Task: estimate the TPSS result for W (Fm-3m) (remark: doubtful: the cell is unstable against strain in DFT).
Answer: single-crystal elastic constant C11 59.71 GPa, single-crystal elastic constant C12 424.0 GPa and single-crystal elastic constant C44 -154.9 GPa

Task: estimate the PET-OMat-S (machine-learned potential) result for cadmium tin oxide (CdSnO₂) (P4mm, No. 99) (remark: doubtful: the cell is unstable against strain in DFT).
Answer: single-crystal elastic constant C11 40.04 GPa, single-crystal elastic constant C12 35.50 GPa, single-crystal elastic constant C13 0.69 GPa, single-crystal elastic constant C33 9.21 GPa and single-crystal elastic constant C44 -21.37 GPa

Q: What does PBE give for bcc nickel (remark: doubtful: the cell is unstable against strain in DFT)?
A: The single-crystal elastic constant C11 is 143.9 GPa, the single-crystal elastic constant C12 is 213.5 GPa and the single-crystal elastic constant C44 is 153.2 GPa.

Task: estimate the SevenNet-0 (machine-learned potential) result for gadolinium copper sulfide (Gd₂CuS₄) (I4/mmm, No. 139).
Answer: single-crystal elastic constant C11 169.4 GPa, single-crystal elastic constant C12 52.55 GPa, single-crystal elastic constant C13 60.38 GPa, single-crystal elastic constant C33 160.6 GPa and single-crystal elastic constant C44 -43.49 GPa

Q: What does PET-OMat-S (machine-learned potential) give for Fe₅Co₂PdNi₂ intermetallic (P4/mmm, No. 123)?
A: The single-crystal elastic constant C11 is 148.1 GPa, the single-crystal elastic constant C12 is 185.1 GPa, the single-crystal elastic constant C13 is 141.1 GPa, the single-crystal elastic constant C33 is 228.0 GPa and the single-crystal elastic constant C44 is 93.24 GPa.

Q: What does SevenNet-l3i5 (machine-learned potential) give for osmium iridium germanide (OsIrGe) (P4/nmm, No. 129)?
A: The single-crystal elastic constant C11 is 290.1 GPa, the single-crystal elastic constant C12 is 275.0 GPa, the single-crystal elastic constant C13 is 180.5 GPa, the single-crystal elastic constant C33 is 382.2 GPa and the single-crystal elastic constant C44 is -42.20 GPa.

Task: estimate the PET-OMAD-S (machine-learned potential) result for ZrSi₅N₈ (I-4, No. 82).
Answer: single-crystal elastic constant C11 215.7 GPa, single-crystal elastic constant C12 307.3 GPa, single-crystal elastic constant C13 179.1 GPa, single-crystal elastic constant C33 256.9 GPa and single-crystal elastic constant C44 109.5 GPa

Task: estimate the PBE result for InBN₂ (P3m1, No. 156) (remark: doubtful: the cell is unstable against strain in DFT).
Answer: single-crystal elastic constant C11 -332.4 GPa, single-crystal elastic constant C12 659.5 GPa, single-crystal elastic constant C13 99.27 GPa, single-crystal elastic constant C33 521.1 GPa and single-crystal elastic constant C44 22.85 GPa

Q: What does optB88-vdW give for cuprite-type silver oxide?
A: The single-crystal elastic constant C11 is 75.99 GPa, the single-crystal elastic constant C12 is 75.99 GPa and the single-crystal elastic constant C44 is -0.10 GPa.

Task: estimate the PET-OMAD-S (machine-learned potential) result for Cd3Ag3AsP2 (P-6).
Answer: single-crystal elastic constant C11 103.0 GPa, single-crystal elastic constant C12 82.96 GPa, single-crystal elastic constant C13 68.40 GPa, single-crystal elastic constant C33 100.1 GPa and single-crystal elastic constant C44 -11.29 GPa

As measured, V (Im-3m) has a C11 of 229 GPa (single crystal, 300 K), a C12 of 120.17 GPa (bcc, single crystal, 300 K) and a C44 of 43.76 GPa (single crystal, 300 K, adiabatic).
Task: estimate the PET-OMAD-S (machine-learned potential) result for bcc vanadium.
Answer: single-crystal elastic constant C11 214.2 GPa, single-crystal elastic constant C12 136.2 GPa and single-crystal elastic constant C44 -5.29 GPa

Q: What does PET-OMAD-S (machine-learned potential) give for IrPbPAs (P3m1, No. 156) (remark: doubtful: it relaxed to a cell whose proportions differ from the given one's by over 8%)?
A: The single-crystal elastic constant C11 is 79.92 GPa, the single-crystal elastic constant C12 is 71.60 GPa, the single-crystal elastic constant C13 is 58.49 GPa, the single-crystal elastic constant C33 is 67.77 GPa and the single-crystal elastic constant C44 is -3.51 GPa.

Task: estimate the SevenNet-l3i5 (machine-learned potential) result for niobium arsenide (Fm-3m, No. 225).
Answer: single-crystal elastic constant C11 399.4 GPa, single-crystal elastic constant C12 29.13 GPa and single-crystal elastic constant C44 -3.39 GPa

Task: estimate the PBE+D3(BJ) result for PbHfN2 (P3m1) (remark: doubtful: the cell is unstable against strain in DFT).
Answer: single-crystal elastic constant C11 160.6 GPa, single-crystal elastic constant C12 75.86 GPa, single-crystal elastic constant C13 10.88 GPa, single-crystal elastic constant C33 38.86 GPa and single-crystal elastic constant C44 -11.35 GPa

Q: What does MACE-MPA-0+D3(BJ) (machine-learned potential) give for CuNbS3 (R3c)?
A: The single-crystal elastic constant C11 is 57.77 GPa, the single-crystal elastic constant C12 is 124.7 GPa, the single-crystal elastic constant C13 is 57.26 GPa, the single-crystal elastic constant C33 is 111.6 GPa and the single-crystal elastic constant C44 is -165.6 GPa.

Q: What does MACE-MPA-0 (machine-learned potential) give for rubidium copper vanadium nitride (RbCuVN₂) (P-4m2, No. 115)?
A: The single-crystal elastic constant C11 is 126.7 GPa, the single-crystal elastic constant C12 is 65.54 GPa, the single-crystal elastic constant C13 is 16.04 GPa, the single-crystal elastic constant C33 is 75.34 GPa and the single-crystal elastic constant C44 is -24.46 GPa.

Q: What does PBE give for Au2NiAg (F-43m) (remark: doubtful: the cell is unstable against strain in DFT)?
A: The single-crystal elastic constant C11 is 117.1 GPa, the single-crystal elastic constant C12 is 142.4 GPa and the single-crystal elastic constant C44 is 58.42 GPa.

Task: estimate the PET-OMAD-S (machine-learned potential) result for zinc-blende lead telluride (F-43m, No. 216).
Answer: single-crystal elastic constant C11 26.69 GPa, single-crystal elastic constant C12 35.11 GPa and single-crystal elastic constant C44 -8.90 GPa

Q: What does PBEsol give for Ca₃SiS (P3m1, No. 156) (remark: doubtful: the cell is unstable against strain in DFT)?
A: The single-crystal elastic constant C11 is 37.02 GPa, the single-crystal elastic constant C12 is 54.74 GPa, the single-crystal elastic constant C13 is 5.94 GPa, the single-crystal elastic constant C33 is 24.46 GPa and the single-crystal elastic constant C44 is -45.83 GPa.

Q: What does MACE-MPA-0 (machine-learned potential) give for LiAg2Cd (Fm-3m) (on the lattice of MgAg2Cd)?
A: The single-crystal elastic constant C11 is 41.63 GPa, the single-crystal elastic constant C12 is 42.40 GPa and the single-crystal elastic constant C44 is 30.05 GPa.

Q: What does EAM (force field) give for CoCuAl2 (P4/mmm)?
A: The single-crystal elastic constant C11 is 135.5 GPa, the single-crystal elastic constant C12 is 12.25 GPa, the single-crystal elastic constant C13 is 79.68 GPa, the single-crystal elastic constant C33 is 100.6 GPa and the single-crystal elastic constant C44 is 62.53 GPa.

Q: What does SevenNet-0 (machine-learned potential) give for Au₂AgSn intermetallic (Fm-3m, No. 225)?
A: The single-crystal elastic constant C11 is 75.03 GPa, the single-crystal elastic constant C12 is 83.87 GPa and the single-crystal elastic constant C44 is 11.29 GPa.

Task: estimate the rev-vdW-DF2 result for body-centered cubic aluminum (remark: doubtful: the cell is unstable against strain in DFT).
Answer: single-crystal elastic constant C11 42.10 GPa, single-crystal elastic constant C12 76.34 GPa and single-crystal elastic constant C44 30.18 GPa

Task: estimate the PET-OMAD-S (machine-learned potential) result for MoCu intermetallic (P4/mmm, No. 123).
Answer: single-crystal elastic constant C11 326.8 GPa, single-crystal elastic constant C12 172.5 GPa, single-crystal elastic constant C13 153.0 GPa, single-crystal elastic constant C33 281.4 GPa and single-crystal elastic constant C44 121.6 GPa